Crystal, System, Theory, Remark, Result
amorphous SiO2 slab with 2.1 –OSiMe3/nm² and 2.1 OH/nm² on its surface, "O atom (in C4H8O; bonded to C, and to Si of the surface) of reacted butanal (turned into C5H11O (with CH3 from the slab, on Si)), adsorbed at an areal density of 0.69/nm²", PBEsol ΔSCF on r²SCAN+rVV10 geometries, "not checked against measurements; one small patch, and a learned potential made the glass; the surface is metastable, as it has a lower form; other products may be lower", core-level O 1s binding-energy shift (relative to O bonded to C in gaseous butanal) -1.68 eV
Si, "F–O defect pair (F_i–O_i), overall spin moment 0 μB when the defect charge is +1, 1 μB when it is 0", r²SCAN + one-dimensional multiphonon theory with HSE06 coupling, "one charge is never the lowest (negative U); from an extrapolated curve; near or past the s-wave limit, so it only shows fast capture; such values missed their lab check badly, and real capture can be far faster", direct multiphonon capture cross-section at 300 K (electron capture at charge +1) 4.5e-14 cm²
reaction Ru(dmbd)(CO)3* → Ru(CO)3* + dmbd* on Al-terminated RuAl(100) precovered with 22.3 Ru per nm², "1.61 nm² cell, dmbd: 2,3-dimethylbutadiene", rev-vdW-DF2, "this method missed its lab check on clean surfaces' barriers; an adsorbed state may be short-lived; it may split as it lands; the surface itself rearranges; the layer rearranges into a higher form than its reference, and a lower one may exist; the search may have missed a lower arrangement of the layer; no saddle was found on the path", energy of the proposed path's top above the adsorbed reactant 0.14 eV
slab of Pca2_1 HfO2(111) in contact on both sides with the (111) surface of short-circuited gold electrodes, "6 cation planes thick, fcc Au strained to fit the film, abrupt single-domain model, polarization counted from cubic fluorite, at the interface that the polarization points away from", r²SCAN+rVV10, not checked against measurements; the electrode is strained by up to 7.7%; an electrode reconstructed, distance from the film's outermost cations to the electrode's first plane 3.67 Å; buckling of the electrode's first plane 1.26 Å; Bader charge of the nearer half of the electrode 0.62 e/nm²; mean Bader charge of the film's outermost O -1.26 e; greatest height of the film's O beyond its outermost cations 1.10 Å
"(0001) face of wurtzite-structure ZnO after hydroxylation, carrying 5.6 OH bridges per nm²", "surface Zn atom (bonded to 3 O, and to O of the adsorbate; 1.5 Å below the adsorbate-free surface's top heavy atom) beside the adsorbed product of the step O-Sn(iPr)(NMe2)2* + H2O → O-Sn(iPr)(NMe2)(OH)* + HNMe2 (earlier: Sn(iPr)(NMe2)3 binds at O-H and loses NMe2 as HNMe2), adsorbed at an areal density of 0.92/nm²", r²SCAN on r²SCAN+rVV10 geometries, the slab has an unscreened polarization field; the product may have lower forms, "Bader charge of Zn (ground state) 1.27 e; Bader charge of Zn (with the core hole, counting its charge) 1.88 e"
TS of the protolysis SiCl(CH3)(OH)2(g) + H2O(g) → SiCl(OH)3(g) + CH4(g), along the singlet reaction coordinate, ωB97X-D3(BJ), -, magnitude of the imaginary frequency 1171 cm-1; Si-H distance (additional bond between the two reactants) 1.78 Å; Si-H Mayer bond order (additional bond between the two reactants) 0.16; total Hirshfeld charge on the first reactant's atoms -0.04 e
"wurtzite AlN alloyed with Mg and Zr at 8.33% and 8.33% of the cation sites, respectively", "(0001) thin film, in-plane biaxial strain +2%, one Al40Mg4Zr4N48 quasirandom supercell, homogeneous ferroelectric switching along the path through the planar h-BN-like configuration", r²SCAN+rVV10, this method missed its lab check; real films switch at far lower fields, intrinsic coercive field from the path's steepest slope (forward) 20.6 MV/cm; intrinsic coercive field from the path's steepest slope (backward) 20.4 MV/cm
"initially bare WO3(001) (monoclinic phase), 3.7 O/nm² exchanged, 2 Br in for every O out", "reaction O(surface) + Br2(g) → 2 Br(surface) + 1/2 O2(g), in-plane supercell area: 1.08 nm2", HSE06//r²SCAN+rVV10, not checked against measurements, mean reaction energy (from zero up to this coverage) 1.24 eV
isolated slab with 4 metal-atom layers built from bulk P42/nmc HfO2 in the (001) orientation, "indexing cell: 3.6 × 3.6 × 5.2 Å, surface substitution: O → 2 F, count on each face: 2 per 25 Å² cell", r²SCAN on r²SCAN+rVV10 geometries, "not checked against measurements; the film left that phase as it relaxed, and what it became depends on the search", "excess energy per surface area (mean of both faces, relative to the crystal and free HF and H2O at 0 K) -1.607 J/m²; energy relative to the bulk monoclinic (P21/c) phase and free HF and H2O at 0 K -489.9 meV per cation"
B interstitial within a freestanding 1T-SnS2 monolayer, -, dielectric-dependent range-separated hybrid r²SCAN, the defect holds the carrier little better than the perfect sheet does; a charge is only barely stable; such values missed their lab check, transition level above valence band (+2/+1) 0.67 eV; transition level below conduction band (+2/+1) 2.92 eV; transition level relative to the vacuum level (+2/+1) -7.36 eV
θ-Al2O3, "vacancy–vacancy defect pair (V_O–V_O), charge -1, spin 1/2, on the O site with 3 Al at a mean 1.83 Å and the O site with 3 Al at a mean 1.79 Å, about C1 symmetry, nucleus: Al with 3 O at 1.81 to 1.91 Å, 2.93 Å from the atom with the most spin", PBEsol on HSE06 geometries, the isotropic part lacks core polarization, isotropic ²⁷Al hyperfine coupling a 24.9 MHz; axial ²⁷Al hyperfine coupling b (A∥ = a + 2b) 12.7 MHz
the aqueous cleavage of the Si-H bond of Si(SiH3)2(OH)-H (a cluster model of silicon) by water (helped by NH3), "3 further explicit waters, etchant at 1 mol/L, an alternative to the lowest path found, associative path", LC-ωPBE-D3(BJ)/SMD//B3LYP-D4, this method missed its lab check, Gibbs energy barrier at 25 °C (largest rise from the reactants or any minimum reached first) 74.1 kJ/mol